Computed values

| formula | case | method | Wiberg bond order from Hf to hydroxide | lowest Wiberg bond order from Hf to water | highest Wiberg bond order from Hf to water |
|---|---|---|---|---|---|
| [Hf(OH)(H$_{2}$O)$_{7}$]³⁺ dissolved in water | dodecahedral ligand environment, total spin 0 | ωB97M-V/SMD//B3LYP-D4 with no outer waters | 0.92 | 0.31 | 0.41 |